compound & symmetry & method & incompressibility [GPa] \\
\hline
orthorhombic beryllium manganese oxide (Be₄MnO₅) & Cmc2₁ & r2SCAN+U & 199 \\
NiTi7N8 & P21/m & r²SCAN & 264 \\